Calculated properties

α-cristobalite SiO2 (101) with a trimethylsiloxy grafting density of 2.4 nm⁻² and a surface OH density of 2.4 nm⁻², Cl atom (in Cl2Si; bonded to Si; one of 2 alike) of reacted SiCl2 (turned into CH3Cl2Si (with CH3 from the slab, on Si)), surface concentration Γ = 0.61 nm⁻²; r2SCAN ΔSCF on r2SCAN+rVV10 geometries (remark: its lab check passed, but had no case like this; one of several forms of this termination; other products may be lower); Cl 2p3/2 BE (vs. E_vac of the adsorbate-free surface, one-point calibration to experiment): 204.33 eV
N-covered Rh(111) at a coverage of 8.0 N atoms/nm², starting from the clean surface, 0.75 nm² slab cell; r2SCAN+rVV10 (remark: from a provisional projection; r2SCAN+rVV10's magnetism here may be an artefact); ⟨ICOHP⟩ of intact Rh–Rh back bonds, before modification, surface Rh sites taking up 1 added N: -1.27 eV; mean ICOHP of remaining rhodium–rhodium back bonds after the modification at surface Rh attached to 1 added N: -1.10 eV